Simulation summary

zb-Zn₀.₆₇Mg₀.₃₃O:Ti with Ti on 4.17% of cation sites and compensating cation vacancies on 4.17%, stress-free, one quasi-random Zn28Mg16Ti2O48 cell by HSE06 on r2SCAN+rVV10 geometries (remark: not checked against measurements) -> relative energy with respect to the wurtzite phase 47.5 meV per formula unit
gaseous Ge(vinyl), name: vinylgermanium by binary-encounter-Bethe (BEB) theory on G0W0 levels//ωB97X-D3(BJ) (remark: not checked against measurements) -> ⟨σ_ion v⟩ for Maxwellian electrons at kT_e = 2 eV 1e-15 m³/s, ⟨σ_ion v⟩ for Maxwellian electrons at kT_e = 3 eV 5.1e-15 m³/s, ⟨σ_ion v⟩ for Maxwellian electrons at kT_e = 5 eV 2.3e-14 m³/s, ⟨σ_ion v⟩ for Maxwellian electrons at kT_e = 10 eV 8.9e-14 m³/s